Calculated properties

## rhombohedral LiMg$_{3}$Cu$_{8}$ [R3m]
r2SCAN meta-GGA results
phonon-limited resistivity at 300 K along the most conductive direction (r2SCAN, with any spin-orbit correction): 6.85 micro-ohm cm